(100)-oriented tetragonal GdCu2Ge2 surface (I4/mmm, No. 139), film thickness 4.0 Å by HSE06 → spin polarisation in the vicinity of the Fermi level -5.50 %, maximum site-projected spin moment 7.129 Bohr magnetons
(11-20)-oriented trigonal CoAg3Cu2 surface (P3m1, No. 156), film thickness 5.4 Å by BEEF-vdW (remark: doubtful) → spin polarisation in the vicinity of the Fermi level -44.27 %
(110)-oriented monoclinic MnCo4Pd surface (P2/m, No. 10), film thickness 4.4 Å by PBEsol (remark: doubtful) → spin polarisation in the vicinity of the Fermi level -69.38 %
tetragonal RhCo8S8 (I4/mmm, No. 139), Mn(Co), 1 of 16 replaced by r²SCAN (remark: doubtful) → spin polarisation in the vicinity of the Fermi level 1.52 %, net μ_spin per cell 1.801 Bohr magnetons, maximum site-projected spin moment 3.271 Bohr magnetons
CaMn2NP (Cmcm), (100) surface, 7.1 Å film by BEEF-vdW (remark: doubtful) → spin polarisation in the vicinity of the Fermi level 2.79 %
(110)-oriented tetragonal Fe2CoPtNi2 surface (P4mm, No. 99), film thickness 5.5 Å by r²SCAN (remark: doubtful) → spin polarisation in the vicinity of the Fermi level -66.98 %
tetragonal Sc7RuN8 (P4/mmm, No. 123), distant pair by WC (remark: doubtful: the smearing may have much effect on the result) → spin polarisation in the vicinity of the Fermi level -7.62 %, net μ_spin per cell 0.744 Bohr magnetons, maximum site-projected spin moment 0.269 Bohr magnetons
monoclinic VSnS4 (P2/c, No. 13) by rVV10 (remark: doubtful: differences from other cells or methods may come from unequal k-meshes, smearings or other settings) → spin polarisation in the vicinity of the Fermi level 64.47 %
tetragonal CrRu5Si4 (P4/mmm, No. 123) by MS0 (remark: not the ground state; doubtful) → spin polarisation in the vicinity of the Fermi level 40.88 %
tetragonal PtNiCu2 (P4mm, No. 99) by PBEsol (remark: doubtful) → spin polarisation in the vicinity of the Fermi level -15.26 %, maximum site-projected spin moment 0.262 Bohr magnetons
NdTe, slab model of the (001) surface, approximately 10 Å thick by PBEsol → spin polarisation in the vicinity of the Fermi level 90.89 %, maximum site-projected spin moment 3.511 Bohr magnetons
Ruddlesden-Popper Sr3Fe2O6, Cd(Fe), 1 of 8 replaced by vdW-DF2 (remark: not the ground state; doubtful) → spin polarisation in the vicinity of the Fermi level -64.15 %
double perovskite Cs2NaErCl6, Sc(Er), 1 of 4 replaced by PBEsol → spin polarisation in the vicinity of the Fermi level -98.45 %, net μ_spin per cell 9 Bohr magnetons, maximum site-projected spin moment 2.845 Bohr magnetons
tetragonal Y2Co4Si3P (P4mm, No. 99), neutral H(i), periodic cell with 40 atoms by LDA (remark: doubtful: the average over energy may be far from the value at the Fermi level itself, and can even change the other way) → spin polarisation in the vicinity of the Fermi level 6.01 %
Ti3Pt2PdZn2Al (Amm2), Mn substituting for Ti (site 1 of 2), 16.7% Mn by r²SCAN → spin polarisation in the vicinity of the Fermi level 3.10 %, net μ_spin per cell 1.926 Bohr magnetons, maximum site-projected spin moment 4.094 Bohr magnetons
MnCr2TeO8 (Cmmm) by r²SCAN+rVV10 (remark: not the ground state; doubtful: the average over energy may be far from the value at the Fermi level itself, and can even change the other way) → spin polarisation in the vicinity of the Fermi level 89.72 %
(100)-oriented tetragonal Hf2Co2Au surface (P4/mbm, No. 127), film thickness 3.5 Å by HLE17 (remark: doubtful) → spin polarisation in the vicinity of the Fermi level -7.57 %
(10-10)-oriented hexagonal GdCd3 surface (P6_3/mmc, No. 194), film thickness 11.4 Å by HSE06 → spin polarisation in the vicinity of the Fermi level 4.84 %, maximum site-projected spin moment 7.357 Bohr magnetons
C15 HfCo2 (Fd-3m) by r²SCAN (remark: doubtful: two programs disagree under PBEsol) → spin polarisation in the vicinity of the Fermi level -24.37 %
L21 NbCo2Al by HSE06 (remark: doubtful) → spin polarisation in the vicinity of the Fermi level 38.48 %
(100)-oriented tetragonal Gd2Au2Sn surface (P4/mbm, No. 127), film thickness 3.9 Å by MS0 → spin polarisation in the vicinity of the Fermi level 21.57 %, maximum site-projected spin moment 6.987 Bohr magnetons
fcc Cu, Cr(Cu), 1 of 27 replaced by LDA (remark: doubtful) → spin polarisation in the vicinity of the Fermi level -0.03 %
tetragonal Ce2NiGa10 (I4/mmm, No. 139), neutral Ni(Ga) (site 1 of 4), periodic cell with 26 atoms by PBEsol (remark: doubtful) → spin polarisation in the vicinity of the Fermi level 47.63 %, net μ_spin per cell 2.576 Bohr magnetons
rhombohedral BaIr (R-3m, No. 166), neutral V(Ba), periodic cell with 28 atoms by r²SCAN+rVV10 → spin polarisation in the vicinity of the Fermi level -12.52 %, maximum site-projected spin moment 0.634 Bohr magnetons